Computed values

When (NH4)3(HSO4)(SO4) in C2 is calculated with r²SCAN+rVV10, the ⟨q$_{Bader}$⟩(N) is -1.17 e, the ⟨q$_{Bader}$⟩(H) is 0.52 e, the ⟨q$_{Bader}$⟩(S) is 4.04 e and the ⟨q$_{Bader}$⟩(O) is -1.41 e.

When VWCr in No. 63 is calculated with r2SCAN meta-GGA, the formation enthalpy is 0.0 eV/atom.

We ran r2SCAN meta-GGA on AcRh(BO$_{3}$)$_{2}$ in No. 148 and found that its formation enthalpy is -2.5 eV/atom.

When Ca6PdZn5 in Cmmm is calculated with r2SCAN meta-GGA, the minimum Ca–Pd interatomic distance is 3.09 Å and the minimum Ca–Zn interatomic distance is 3.10 Å.

When CuAuZn$_{3}$ in No. 11 is calculated with r2SCAN meta-GGA, the average QTAIM atomic volume of Cu is 13.0 Å3, the average QTAIM atomic volume of Au is 20.9 Å3 and the average QTAIM atomic volume of Zn is 12.8 Å3.

We ran r²SCAN+U+rVV10 on Cs$_{3}$MgMn$_{2}$Cl$_{9}$ in No. 160 and found that its cell volume per atom is 27 Å³/atom.

We ran r2SCAN meta-GGA on LiInSi$_{2}$O$_{6}$ pyroxene and found that its V$_{zz}$ at the Li nucleus is -0.24 ×10²¹ V/m², its EFG asymmetry (Li) is 0.16, its absolute value of eQV_zz/h at the lithium nucleus is 0.231 MHz, its highest Li NQR frequency is 0.116 MHz, its V$_{zz}$ at the In nucleus is -3.04 ×10²¹ V/m² and its EFG asymmetry (In) is 0.67.

When CeCr$_{3}$(BO$_{3}$)$_{4}$ in No. 155 is calculated with r²SCAN+U, the magnetic moment at the Ce site is 0.96 Bohr magnetons and the magnetic moment at the Cr site is 2.43 Bohr magnetons.